DFT results

| compound | symmetry | theory | magnetization M [Bohr magnetons per atom] |
|---|---|---|---|
| LaSbAs2 | Cm | r2SCAN+rVV10 | 0.00 |
| Mg3NiPd12B2 | R3m | DFT (PBEsol) | 0.00 |